Calculated properties

1. OsAl in Pm-3m, Ni on Al's site, rich limits set by the pure elements or spontaneous vacancies, ignoring other compounds: PBEsol on r²SCAN geometries (remark: not checked against measurements) solution energy of Ni under Os-rich conditions, relative to bulk Ni 0.68 eV, solution energy of Ni under Al-rich conditions, relative to bulk Ni 1.39 eV
2. a-In-Zn-O (cation ratio In:Zn = 1:2), Zn atom (bonded to 4 O at 1.96 to 2.00 Å), defect-free, quenched sample 4: DFT (r2SCAN) (remark: such values missed their lab check; a learned potential made the glass) C_Q(⁶⁷Zn) 19.8 MHz, EFG asymmetry parameter η 0.50
3. bare bixbyite In2O3(111), Si atom (bonded to N and 3 C) of intact adsorbed SiMe3(NMe2), coverage 0.56 per nm²: HSE06 ΔSCF on r²SCAN+rVV10 geometries (remark: not checked against measurements) Si 2p3/2 XPS chemical shift vs. Si bonded to N and 3 C in gas-phase DMATMS 0.45 eV
4. substitutional fluorine impurity (F_O) in an amorphous oxide of In and Zn in the atomic ratio 1:3, at an O site originally bonded to Zn at 1.93 Å, Zn at 1.96 Å, In at 2.17 Å, Zn at 2.19 Å: DD-PBE0 (remark: a learned potential made the glass; not checked against measurements; one site in one model) Fermi level, counted upwards from the conduction band minimum, at which the ion takes two electrons and parts into a neutral O vacancy and a distant ion (charge +1) 0.72 eV
5. N2O* dissociation to N2* and O* on the Ru(0001) surface at a Cp precoverage of 1.9 nm⁻², 1.59 nm² cell: RPBE//rev-vdW-DF2 (remark: the clean surface's value is doubtful; the clean surface's cell may differ in width) transition-state energy relative to that on the clean surface, both referenced to the gas phase -0.06 eV
6. adsorbate-free Cu (100) facet, Si atom (bonded to 3 C and Cl) of intact adsorbed SiMe3Cl, coverage 0.99 per nm²: PBEsol ΔSCF on r²SCAN+rVV10 geometries (remark: its lab check passed, but had no case like this; the hole is probably overscreened in this small cell) Si 2p3/2 binding energy (referenced to the Fermi level, calibrated to one measured line) 101.45 eV
7. a-Ga-Zn-O (cation ratio Ga:Zn = 2:1), Ga atom (neighbours O at 1.85, 1.88 and 1.92 Å; H at 1.59 Å; nearest metal Ga at 3.16 Å; 1.59 Å from the defect) at an O vacancy holding one H (charge +1; as H on metal; the missing O was bonded to 2 Ga and 1 Zn; nearest metals Ga at 1.6 Å, Zn at 2.4 Å, Ga at 2.4 Å, Ga at 3.1 Å and Ga at 3.1 Å): LAK on r²SCAN geometries (remark: such values missed their lab check; a learned potential made the glass) C_Q(⁷¹Ga) 18.6 MHz, EFG asymmetry parameter η 0.88
8. zinc-blende gallium(III) arsenide in F-43m, Ga_{As}–S_{As} complex, charge +1, spin 1, about Cs symmetry, nucleus: Ga with 4 Ga at 2.39 to 2.52 Å, part of the defect and with the most spin: PBEsol on HSE06 geometries (remark: the ground state is unsure; the isotropic part lacks core polarization) A_iso(⁶⁹Ga) -17.1 MHz, ⁶⁹Ga anisotropic hyperfine parameter b (A∥ = a + 2b) -30.0 MHz
9. amorphous GeSe2, reaction Ge-Se + H2 → Ge-H + H-Se of one molecule with one Ge-Se bond, at one 2.56 Å bond picked for a low transition state, with the attacked Ge bonded to 2 Se, and the leaving Se to 2 Ge at an angle of 111° to the bond, in the product: r²SCAN+rVV10 (remark: a learned potential made the glass; other bonds change too) d(Ge–Se) between the attacked and leaving atoms 4.33 angstrom, distance between the attacked Ge and the attacking H of the molecule 1.60 angstrom, distance between the molecule's attacking and transferred hydrogen atoms 1.93 angstrom, distance between the leaving Se and the transferred H 1.49 angstrom
10. diffusion of C within the plane of the Σ3 (112)/[1-10] symmetric tilt GB of FCC Rh: DFT (r2SCAN) (remark: this method missed its lab check) E_a along [1-10], with any defect formation energy included 0.47 eV, E_a along [11-1], with any defect formation energy included 1.83 eV, activation energy in the easiest direction minus the bulk value -1.15 eV, segregation-corrected activation energy difference, Q_gb + E_seg − Q_bulk (easiest direction) -1.60 eV
11. ScF3(100) (6-fold coordinated site), reaction Sc* + 3 F* + 2 Si(CH3)3(OCH3)(g) → Sc vacancy + ScF(OCH3)2(g) + 2 SiF(CH3)3(g) at a top Sc atom (originally bonded to 6 F), 1.62 nm² cell: HSE06-D3(BJ)//r²SCAN+rVV10 (remark: r2SCAN+rVV10 missed its lab check on which materials etch; includes a rearrangement of the surface; the vacancy's form may be peculiar to r2SCAN+rVV10) overall reaction energy per removed atom 5.02 eV
12. Ir atom inserted into amorphous Nb2O5, mean over cells' lowest sites: DD-PBE0 on r²SCAN geometries (remark: not checked against measurements; a learned potential made the glass; a charge between them is left out, as it didn't stay on the guest) transition level (-/+) above E_v 3.68 eV